Crystal & Symmetry & System & Functional & Remark & Result \\
\hline
CClN & P4/nmm & - & PET-MAD-S 1.6+D3(BJ) (machine-learned potential) & - & elastic constant C11 8.41 GPa; elastic constant C12 9.04 GPa; elastic constant C13 1.31 GPa; elastic constant C33 59.12 GPa; elastic constant C44 2.76 GPa \\
TiAuNiGa & F-43m & constrained to the TiPdNiGa lattice & GGA-PBEsol & doubtful: differences from other cells or methods may come from unequal k-meshes, smearings or other settings & elastic constant C11 203.8 GPa; elastic constant C12 225.3 GPa; elastic constant C44 76.56 GPa \\
NaCrTe2 & R-3m & - & GGA-PBEsol & doubtful: the cell is unstable against strain in DFT & elastic constant C11 45.72 GPa; elastic constant C12 18.68 GPa; elastic constant C13 22.79 GPa; elastic constant C33 90.24 GPa; elastic constant C44 -10.42 GPa \\
KInBr3 & R-3 & constrained to the KInCl3 lattice & SevenNet-l3i5 (machine-learned potential) & - & elastic constant C11 26.22 GPa; elastic constant C12 44.69 GPa; elastic constant C13 21.88 GPa; elastic constant C33 21.31 GPa; elastic constant C44 -42.88 GPa \\
Ti2Nb2IrCu & P4/mmm & - & GGA-PBEsol & doubtful: the cell is unstable against strain in DFT & elastic constant C11 187.1 GPa; elastic constant C12 234.9 GPa; elastic constant C13 164.4 GPa; elastic constant C33 206.3 GPa; elastic constant C44 98.09 GPa \\
NiAuCu3In & P-6m2 & - & PET-OMat-S (machine-learned potential) & - & elastic constant C11 144.7 GPa; elastic constant C12 181.0 GPa; elastic constant C13 60.56 GPa; elastic constant C33 245.7 GPa; elastic constant C44 5.68 GPa \\
Ti8GaN4 & I4/m & - & MACE-MPA-0 (machine-learned potential) & - & elastic constant C11 208.7 GPa; elastic constant C12 194.4 GPa; elastic constant C13 100.3 GPa; elastic constant C33 342.4 GPa; elastic constant C44 114.3 GPa \\
FeO4 & I-42m & constrained to the RuO4 lattice & PET-OMat-S+D3(BJ) (machine-learned potential) & - & elastic constant C11 -0.89 GPa; elastic constant C12 -9.68 GPa; elastic constant C13 9.05 GPa; elastic constant C33 -26.97 GPa; elastic constant C44 -2.42 GPa \\
Na2CAs2 & I4/mmm & - & GGA-PBEsol & doubtful: the cell is unstable against strain in DFT & elastic constant C11 39.49 GPa; elastic constant C12 8.04 GPa; elastic constant C13 5.42 GPa; elastic constant C33 2.44 GPa; elastic constant C44 -10.34 GPa \\
HfAlIr2 & Fm-3m & - & HSE06 & doubtful: the cell is unstable against strain in DFT & elastic constant C11 -56.50 GPa; elastic constant C12 383.0 GPa; elastic constant C44 90.35 GPa \\
Rh2CoAl2 & I4/mmm & - & PET-OMat-S (machine-learned potential) & - & elastic constant C11 113.8 GPa; elastic constant C12 246.1 GPa; elastic constant C13 136.6 GPa; elastic constant C33 240.1 GPa; elastic constant C44 98.89 GPa \\
MoRuCu & I4mm & - & r²SCAN & doubtful: the cell is unstable against strain in DFT & elastic constant C11 247.8 GPa; elastic constant C12 279.6 GPa; elastic constant C13 192.4 GPa; elastic constant C33 359.4 GPa; elastic constant C44 123.7 GPa \\
Pt7Si & Fm-3m & - & GFN1-xTB (tight binding) & - & elastic constant C11 198.2 GPa; elastic constant C12 169.0 GPa; elastic constant C44 -14.20 GPa \\
LuN2 & Fm-3m & constrained to the NpN2 lattice & LDA & doubtful & elastic constant C11 0.01 GPa \\
AuPd2CuSn2 & P3m1 & - & PET-OMat-S (machine-learned potential) & - & elastic constant C11 145.3 GPa; elastic constant C12 101.7 GPa; elastic constant C13 80.79 GPa; elastic constant C33 137.5 GPa; elastic constant C44 0.34 GPa \\
Pb2Lu2O5 & P4/mmm & - & SOGGA & doubtful: the cell is unstable against strain in DFT & elastic constant C11 112.8 GPa; elastic constant C12 196.1 GPa; elastic constant C13 77.66 GPa; elastic constant C33 130.0 GPa; elastic constant C44 22.22 GPa \\
Pb4Zn2Se5Te & P-3m1 & - & PET-OMat-S (machine-learned potential) & - & elastic constant C11 43.98 GPa; elastic constant C12 58.27 GPa; elastic constant C13 37.79 GPa; elastic constant C33 78.90 GPa; elastic constant C44 11.71 GPa \\
Fe2PtCoNi4 & P4/mmm & - & GGA-PBEsol & - & elastic constant C11 303.9 GPa; elastic constant C12 185.7 GPa; elastic constant C13 181.6 GPa; elastic constant C33 321.9 GPa; elastic constant C44 148.0 GPa; Poisson's ratio ν_H in the Hill approximation 0.296 \\
TaNi & Pm-3m & - & LDA & doubtful: the cell is unstable against strain in DFT & elastic constant C11 216.6 GPa; elastic constant C12 260.2 GPa; elastic constant C44 35.67 GPa \\
InSiO & R-3m & - & MACE-MPA-0 (machine-learned potential) & - & elastic constant C11 132.4 GPa; elastic constant C12 71.64 GPa; elastic constant C13 82.85 GPa; elastic constant C33 152.6 GPa; elastic constant C44 5.96 GPa \\